CuMnFeS4 [P4122]; r2SCAN; mean Bader charge (Cu): 0.63 e; mean Bader charge (Mn): 1.34 e; mean Bader charge (Fe): 1.30 e; mean Bader charge (S): -0.82 e
Mg2IrGa3 [R-3m, rhombohedral]; r2SCAN; mean Bader charge (Mg): 1.60 e; mean Bader charge (Ir): -1.89 e; mean Bader charge (Ga): -0.44 e
Rb3Ta(O2)4 [I-42m, tetragonal]; r2SCAN; mean Bader charge (Rb): 0.89 e; mean Bader charge (Ta): 2.92 e; mean Bader charge (O): -0.70 e
Sc2ZrCu4Ge4 [Immm, orthorhombic]; r2SCAN; mean Bader charge (Sc): 1.56 e; mean Bader charge (Zr): 1.55 e; mean Bader charge (Cu): -0.25 e; mean Bader charge (Ge): -0.91 e
ScWCr4 [F-43m, cubic]; r2SCAN; mean Bader charge (Sc): 1.49 e; mean Bader charge (W): -0.54 e; mean Bader charge (Cr): -0.24 e
BaCoOsO6 [P312]; r2SCAN+U; mean Bader charge (Ba): 1.71 e; mean Bader charge (Co): 1.56 e; mean Bader charge (Os): 2.71 e; mean Bader charge (O): -1.00 e
Ca4Ni2RhC5 [C2/m, monoclinic]; r2SCAN; mean Bader charge (Ca): 1.45 e; mean Bader charge (Ni): -0.20 e; mean Bader charge (Rh): -0.51 e; mean Bader charge (C): -0.98 e
La2Mg4RhIr [Amm2, orthorhombic]; r2SCAN; mean Bader charge (La): 1.19 e; mean Bader charge (Mg): 1.06 e; mean Bader charge (Rh): -3.16 e; mean Bader charge (Ir): -3.47 e
Ag3Au3In [P63/m]; r2SCAN; mean Bader charge (Ag): 0.05 e; mean Bader charge (Au): -0.25 e; mean Bader charge (In): 0.62 e
CaYBi [I4/mmm]; r2SCAN+rVV10; mean Bader charge (Ca): 1.35 e; mean Bader charge (Y): 0.72 e; mean Bader charge (Bi): -2.08 e
Mg3CoCl8 [R-3m]; r2SCAN+U+rVV10; mean Bader charge (Mg): 1.74 e; mean Bader charge (Co): 1.27 e; mean Bader charge (Cl): -0.81 e
Bi2CuSbO6 [P21/c, monoclinic]; r2SCAN; mean Bader charge (Bi): 1.96 e; mean Bader charge (Cu): 0.73 e; mean Bader charge (Sb): 2.99 e; mean Bader charge (O): -1.27 e
Mn2CoNi2PtAl2 [P-4m2]; r2SCAN; mean Bader charge (Mn): 0.65 e; mean Bader charge (Co): -1.17 e; mean Bader charge (Ni): -0.84 e; mean Bader charge (Pt): -2.16 e; mean Bader charge (Al): 1.86 e
Ti2In [Cmcm]; r2SCAN; mean Bader charge (Ti): 0.61 e; mean Bader charge (In): -1.21 e
Ba2In3PaTe6 [C2/m, monoclinic]; r2SCAN+rVV10; mean Bader charge (Ba): 1.40 e; mean Bader charge (In): 0.53 e; mean Bader charge (Pa): 1.86 e; mean Bader charge (Te): -1.04 e
Lu6Mn23 [Fm-3m, cubic]; r2SCAN; mean Bader charge (Lu): 1.27 e; mean Bader charge (Mn): -0.33 e
CsNi(CN)2Cl [I4/mmm]; r2SCAN; mean Bader charge (Cs): 0.90 e; mean Bader charge (Ni): 1.07 e; mean Bader charge (C): 0.85 e; mean Bader charge (N): -1.46 e; mean Bader charge (Cl): -0.73 e
ReN2 [P21/c]; r2SCAN; mean Bader charge (Re): 1.98 e; mean Bader charge (N): -0.99 e
Fr2RaNb2O7 [C2/m, monoclinic]; r2SCAN; mean Bader charge (Fr): 0.87 e; mean Bader charge (Ra): 1.62 e; mean Bader charge (Nb): 2.78 e; mean Bader charge (O): -1.27 e
MgRhCuAg [F-43m, cubic]; r2SCAN; mean Bader charge (Mg): 1.59 e; mean Bader charge (Rh): -1.02 e; mean Bader charge (Cu): -0.01 e; mean Bader charge (Ag): -0.56 e
PrOs2Si2 [I4/mmm, tetragonal]; r2SCAN; mean Bader charge (Pr): 1.65 e; mean Bader charge (Os): -1.44 e; mean Bader charge (Si): 0.62 e
NiAgAl2 [P4/mmm, tetragonal]; r2SCAN; mean Bader charge (Ni): -2.15 e; mean Bader charge (Ag): -0.88 e; mean Bader charge (Al): 1.52 e
ZrTi5Al3 [P63/mcm, hexagonal]; r2SCAN; mean Bader charge (Zr): 0.66 e; mean Bader charge (Ti): 0.69 e; mean Bader charge (Al): -1.37 e
Ba3SiS5 [Pnma]; r2SCAN+rVV10; mean Bader charge (Ba): 1.50 e; mean Bader charge (Si): 2.73 e; mean Bader charge (S): -1.44 e
Zr2Ti3S2 [C2/m, monoclinic]; r2SCAN; mean Bader charge (Zr): 0.90 e; mean Bader charge (Ti): 0.60 e; mean Bader charge (S): -1.80 e
ordered Y3PTe1.5Se0.5 [C2/m, monoclinic]; r2SCAN+rVV10; mean Bader charge (Y): 1.71 e; mean Bader charge (P): -2.17 e; mean Bader charge (Te): -1.43 e; mean Bader charge (Se): -1.63 e
Ca3Ag4Si2 [C2/m, monoclinic]; r2SCAN; mean Bader charge (Ca): 1.43 e; mean Bader charge (Ag): -0.72 e; mean Bader charge (Si): -0.70 e
YVCo2Sb2 [Pmn21]; r2SCAN; mean Bader charge (Y): 1.59 e; mean Bader charge (V): 1.08 e; mean Bader charge (Co): -0.77 e; mean Bader charge (Sb): -0.56 e
Ca2CuAu3Zn4 [P-4m2, tetragonal]; r2SCAN; mean Bader charge (Ca): 1.45 e; mean Bader charge (Cu): -0.15 e; mean Bader charge (Au): -1.16 e; mean Bader charge (Zn): 0.18 e
KCa(CO3)F [P-6m2, hexagonal]; r2SCAN; mean Bader charge (K): 0.88 e; mean Bader charge (Ca): 1.65 e; mean Bader charge (C): 2.34 e; mean Bader charge (O): -1.34 e; mean Bader charge (F): -0.85 e
Sr5Sb2OS [P4/mmm, tetragonal]; r2SCAN+rVV10; mean Bader charge (Sr): 1.44 e; mean Bader charge (Sb): -2.04 e; mean Bader charge (O): -1.54 e; mean Bader charge (S): -1.58 e
BiScS2 [C2/c]; r2SCAN+rVV10; mean Bader charge (Bi): 0.52 e; mean Bader charge (Sc): 1.86 e; mean Bader charge (S): -1.19 e